Task: estimate the harmonic transition-state theory on r2SCAN+rVV10//rev-vdW-DF2 result for Mo(OH)Cl4* → MoOCl4* + H* on Mo(111) (remark: the same calculation in rev-vdW-DF2 missed its lab check on barriers; only an estimate, as no saddle converged; a reactant or product has no intact minimum; further bonds break past the saddle).
Answer: log10 k_fwd (s⁻¹) at 200 °C -1.0, log10 k_fwd (s⁻¹) at 300 °C 1.4 and log10 k_fwd (s⁻¹) at 400 °C 3.1

Q: What does harmonic transition-state theory on RPBE//rev-vdW-DF2 give for conversion of the ring species cyclo[CH2CH2CH2CHCH]* to cyclo[CH2CH2CHCHCH]* with release of H* onto Ru(10-15)?
A: The log10 k_fwd (s⁻¹) at 200 °C is 11.4, the log10 k_fwd (s⁻¹) at 300 °C is 11.7, the log10 k_fwd (s⁻¹) at 400 °C is 12.0, the lg(k_rev/s⁻¹) at 300 °C, site-normalised, unit coverages is 7.2 and the log10 of the reactive sticking coefficient at 300 °C is 0.0.

Task: estimate the harmonic transition-state theory on RPBE//rev-vdW-DF2 result for the elementary step CHC* + O* → C2* + OH* on Rh(111).
Answer: lg(k_f/s⁻¹) at 200 °C, site-normalised, unit coverages -3.7, lg(k_f/s⁻¹) at 300 °C, site-normalised, unit coverages -0.7, lg(k_f/s⁻¹) at 400 °C, site-normalised, unit coverages 1.4 and lg(k_rev/s⁻¹) at 300 °C, site-normalised, unit coverages 6.6